First-principles data

At the r²SCAN level, the (010) surface of Hg3S2Se (Cmc2_1, No. 36) (10.9 Å slab) shows an E_surf of 0.19 J/m². At the PET-OMAD-S (machine-learned potential) level, the (10-10) surface of ScAu5 (P-62m) (4.3 Å film) shows an E_surf of 1.27 J/m². At the vdW-DF-cx level, the (110) surface of Na2KP (Fm-3m, No. 225) (10.1 Å slab) (remark: doubtful: it includes the strain energy of another functional's geometry) shows an E_surf of 0.47 J/m². At the WC level, the (010) surface of ZnMg2Si (Amm2, No. 38) (9.7 Å slab) (remark: doubtful: it includes the strain energy of another functional's geometry) shows an E_surf of 1.07 J/m². According to PBEsol, the (110) surface of RuZr3O (Cmcm, No. 63) (6.3 Å slab) has an E_surf of 1.90 J/m². At the HSE06 level, the (110) surface of AlRhRuTi (F-43m, No. 216) (10.6 Å slab) (remark: doubtful: it includes the strain energy of another functional's geometry) shows an E_surf of 2.86 J/m². According to r²SCAN, the (010) surface of SnPb3SSe3 (Cm, No. 8) (6.4 Å slab) has an E_surf of 0.43 J/m². At the optB88-vdW level, the (010) surface of Al2B2N3As (Cm, No. 8) (5.3 Å slab) (remark: doubtful: it includes the strain energy of another functional's geometry) shows an E_surf of 1.24 J/m².